Computed values

SnSi3Ge4 (P-43m) was studied in RPBE (remark: doubtful: it includes the strain energy of another functional's geometry), where its excess enthalpy over a mechanical mixture of F-43m SiGe and F-43m SnGe equals 40.56 meV atom⁻¹.